transition-state theory on optB88-vdW//r²SCAN+rVV10 predicts that isopropoxodimethylaluminium adsorbed on a full inhibitor layer of butanethiol (bound by BuSH → C4H9* + S* + ½ H2; 2.7 per nm²), less one molecule per cell, on clean W(110) surface (A = 1.48 nm² per cell) (remark: not checked against measurements; with estimated vibrations) has an Arrhenius activation energy E_a,des for desorption of the intact molecule, T = 250 °C of 2.16 eV, a log10 k_des (k_des in s⁻¹) for desorption of the intact molecule at 150 °C of -5.8, a log10 k_des (k_des in s⁻¹) for desorption of the intact molecule at 250 °C of -0.9 and a log10 k_des (k_des in s⁻¹) for desorption of the intact molecule at 350 °C of 2.4.